Compound; Symmetry; Case; Theory; Cutoff frequency for 50% of the phonon heat transport in 100 nm grains [cm-1]; Cutoff frequency for 90% of the phonon heat transport in 100 nm grains [cm-1]
La2ThS5; Pnma; at 600 K; r2SCAN; 45; 118
CaSF; Cmce; 300 K; r2SCAN; 102; 211
CdSO4; Cmcm; at 300 K; r2SCAN; 59; 193
AlMnYO5; Pbam; 600 K; r2SCAN+U; 102; 352
Hg2As3Br; C2/c; 300 K; r2SCAN+rVV10; 40; 186
arsenopyrite (FeAsS); -; 600 K; r2SCAN; 128; 246
PtMgLa2O6; R-3; 300 K; r2SCAN; 100; 578
BiInIrO6; P-31c; at 600 K; r2SCAN; 53; 401
Zn2MoO7Se; P21; 300 K; r2SCAN; 40; 189
Mg2Ba2P3; C2/m; 600 K; r2SCAN+rVV10; 48; 188
Pt3CoO6; Cmmm; 300 K; r2SCAN+U; 114; 245
In4MnZnS8; Cm; 600 K; r2SCAN+rVV10; 50; 94